First-principles data

Co3Ag [Pmmm], +3% biaxial strain in the (001) plane, other dimensions held; DFT (PBEsol); average nearest-neighbor distance ⟨dNN⟩: 2.428 angstrom; smallest first-neighbour distance of silver: 2.675 angstrom; longest Ag–X distance (X = first-shell neighbor): 2.714 angstrom
hexagonal Si3Ta5 [P6_3/mcm, #193], on the lattice of Mo5Si3; DFT (PBE); average nearest-neighbor distance ⟨dNN⟩: 2.530 angstrom; average distance from the Ta site to the atoms in its nearest-neighbour shell: 2.839 angstrom
monoclinic GeNiPtSi [P2_1, #4], -2.25% uniaxial strain along [100], other dimensions held; DFT (PBE); average nearest-neighbor distance ⟨dNN⟩: 2.410 angstrom; smallest first-neighbour distance of nickel: 2.394 angstrom; longest Ni–X distance (X = first-shell neighbor): 3.039 angstrom
AlN, +3.6% shear strain between [0001] and [1-100]; DFT (PBE); average nearest-neighbor distance ⟨dNN⟩: 1.896 angstrom; smallest first-neighbour distance of nitrogen: 1.894 angstrom; longest N–X distance (X = first-shell neighbor): 1.914 angstrom
orthorhombic Al2CuTi [Cmmm, #65], on the lattice of TiTaAl2; DFT (PBEsol); average nearest-neighbor distance ⟨dNN⟩: 2.798 angstrom; mean distance between the copper site and the 12 closest atoms: 2.832 angstrom
hexagonal B2Mg [P6/mmm, #191], on the lattice of AlB2; DFT (PBEsol); average nearest-neighbor distance ⟨dNN⟩: 1.948 angstrom; mean distance between the magnesium site and the 12 closest atoms: 2.379 angstrom
LaYAl2O6 [Imm2], +5.4% shear strain between [001] and [100]; DFT (PBEsol); average nearest-neighbor distance ⟨dNN⟩: 1.974 angstrom; longest La–X distance (X = first-shell neighbor): 2.984 angstrom
GeSb2Se4, sheet, -1.6% biaxial strain in its plane; rev-vdW-DF2; average nearest-neighbor distance ⟨dNN⟩: 2.770 angstrom; out-of-plane distance between the outermost atoms: 10.71 angstrom; smallest first-neighbour distance of selenium: 2.620 angstrom; longest Se–X distance (X = first-shell neighbor): 2.987 angstrom
monoclinic SSe3SnZr [Pm, #6], on the lattice of SnPtSSe3; r2SCAN+D3(BJ); average nearest-neighbor distance ⟨dNN⟩: 2.606 angstrom; mean distance between the zirconium site and the 6 closest atoms: 2.631 angstrom
tetragonal Ge2O8ScTa [I-4, #82], on the lattice of ScZr2TaO8; DFT (PBE); average nearest-neighbor distance ⟨dNN⟩: 1.906 angstrom; average distance from the Ge site to the atoms in its nearest-neighbour shell: 2.175 angstrom
GeZr3O8 [R-3m], on the lattice of HfZr3O8; DFT (PBEsol); average nearest-neighbor distance ⟨dNN⟩: 2.145 angstrom; mean distance between the germanium site and the 8 closest atoms: 2.122 angstrom
cubic CuGa [Pm-3m, #221]; DFT (PBEsol); average nearest-neighbor distance ⟨dNN⟩: 2.603 angstrom; unit-cell parameter a: 3.006 angstrom; mean distance between the gallium site and the 8 closest atoms: 2.603 angstrom
rhombohedral AsGaInSb [R3m, #160], on the lattice of InGaPSb; DFT (PBEsol); average nearest-neighbor distance ⟨dNN⟩: 2.505 angstrom; mean distance between the arsenic site and the 4 closest atoms: 2.551 angstrom
rhombohedral GaLi4Se8Tl3 [R3m, #160], on the lattice of Li4In3GaSe8; DFT (PBE); average nearest-neighbor distance ⟨dNN⟩: 2.490 angstrom; mean distance between the thallium site and the 4 closest atoms: 2.729 angstrom
NbSiC2 [R3m], +1.8% shear strain between [11-20] and [1-100]; DFT (PBE); average nearest-neighbor distance ⟨dNN⟩: 1.962 angstrom; smallest first-neighbour distance of carbon: 1.920 angstrom; longest C–X distance (X = first-shell neighbor): 2.060 angstrom
monoclinic Se4SnTi [P2/m, #10], -3% biaxial strain in the (100) plane, other dimensions held; r2SCAN+D3(BJ); average nearest-neighbor distance ⟨dNN⟩: 2.574 angstrom; smallest first-neighbour distance of tin: 2.652 angstrom; longest Sn–X distance (X = first-shell neighbor): 2.693 angstrom
Li2TaNbO6 [R-3], +3% shear strain between [11-20] and [1-100]; DFT (PBE); average nearest-neighbor distance ⟨dNN⟩: 1.992 angstrom; smallest first-neighbour distance of lithium: 1.999 angstrom; longest Li–X distance (X = first-shell neighbor): 2.030 angstrom
tetragonal CaO2 [I4/mmm, #139], on the lattice of SrO2; r2SCAN meta-GGA; average nearest-neighbor distance ⟨dNN⟩: 1.861 angstrom; mean distance between the calcium site and the 10 closest atoms: 2.607 angstrom
In2Al3AsSb4 [Imm2], on the lattice of Ga2Al3AsSb4; DFT (PBE); average nearest-neighbor distance ⟨dNN⟩: 2.617 angstrom; mean distance between the indium site and the 4 closest atoms: 2.731 angstrom
cubic Fe3Si [Pm-3n, #223], on the lattice of V3Si; DFT (PBEsol); average nearest-neighbor distance ⟨dNN⟩: 2.393 angstrom; mean distance between the iron site and the 14 closest atoms: 2.702 angstrom
rhombohedral OSn [R-3m, #166], on the lattice of NiO; DFT (PBE); average nearest-neighbor distance ⟨dNN⟩: 2.096 angstrom; mean distance between the tin site and the 6 closest atoms: 2.096 angstrom
ZrSe2, sheet, +1.5% uniaxial strain in its plane, at right angles to a shortest lattice vector; DFT (PBEsol); average nearest-neighbor distance ⟨dNN⟩: 2.677 angstrom; out-of-plane distance between the outermost atoms: 3.138 angstrom; smallest first-neighbour distance of zirconium: 2.677 angstrom; longest Zr–X distance (X = first-shell neighbor): 2.689 angstrom; in-plane lateral strain: -0.290 %
monoclinic Al4MgO8Zn [Cm, #8], +1.5% biaxial strain in the (001) plane, other dimensions held; r2SCAN meta-GGA; average nearest-neighbor distance ⟨dNN⟩: 1.908 angstrom; smallest first-neighbour distance of aluminum: 1.774 angstrom; longest Al–X distance (X = first-shell neighbor): 2.035 angstrom
rhombohedral BaCaF4 [R-3m, #166], +1.5% biaxial strain in the (11-20) plane, other dimensions held; DFT (PBEsol); average nearest-neighbor distance ⟨dNN⟩: 2.431 angstrom; smallest first-neighbour distance of barium: 2.618 angstrom; longest Ba–X distance (X = first-shell neighbor): 2.690 angstrom